DFT results

formula & case & theory & remark & infrared intensity (per cell, field normal to the surface) [km/mol] \\
\hline
Q³ α-cristobalite SiO2(101) surface (4.9 SiOH nm⁻²) & band of the O-H stretch of hydrogen-bonded OH bonded to Si (the higher in wavenumber of 2 such; one mode per cell) at the reacting site after the step Ge-O-H* + Hf(NMe2)4 → Ge-O-Hf(NMe2)3* + HNMe2 (earlier: GeCl4 binds at O-H and loses Cl as HCl, then H2O replaces the grafted group's Cl with OH, releasing HCl (three times)), simulation cell of 1.6 nm² & r2SCAN+rVV10 & not checked against measurements; the product may have lower forms & 190 \\